At the RPBE level, Ca segregant at the Σ3 (111)[1-10] STGB in bcc Mo (one solute atom per 0.69 nm²) (remark: only its sign in r2SCAN was checked against measurements) shows a Rice-Wang change in work of separation per solute atom, solute at its most stable site on either fracture surface (negative if embrittling) of -3.06 eV.